Simulation summary

* 1T-PtSe₂ [No. 164]: DFT (PBE) (remark: doubtful: it includes the strain energy of another functional's geometry) formation energy per atom -0.36 eV atom⁻¹
* B20 NiSi [P213], (001) surface, 6.7 Å film: DFT (PBEsol) surface energy σ 1.13 J/m²